First-principles data

With TPSS, we obtain for manganese(II) telluride (MnTe) (space group P6_3/mmc) (+2% uniaxial strain along [11-20], other dimensions held) (remark: not the ground state) a magnetization M of 1.98 μ_B/atom.